Calculated properties

orthorhombic La$_4$InSi$_3$ (Pmm2) was studied in r2SCAN, where its degree of spin polarisation at the Fermi energy equals 11 %.